Calculated properties

Within MGGAC, a sheet of WMo2S5Te in Cm (2 layers) (remark: doubtful) is found to have an ionization energy of 4.74 eV.
Within DFT (PBEsol), a (100)-oriented CuGdS2 surface in P2_1/c (12.5 Å film) is found to have an ionization energy of 4.43 eV.
Within BEEF-vdW, the (100) surface of CaBiS2Cl in C2/m (6.6 Å film) is found to have an ionization energy of 5.56 eV.
a (001)-oriented CdGeS4Tl2 surface in I-42m (6.5 Å film) was studied in DFT (r2SCAN), where its ionization energy equals 5.79 eV.